Simulation summary

[r²SCAN, with a core hole] SbSe (Cmce), element: Sb: mean Sb 3d5/2 core-level binding energy from core-hole calculations = 528.41 eV, ΔEB of Sb 3d5/2 (max − min over sites) = 0.82 eV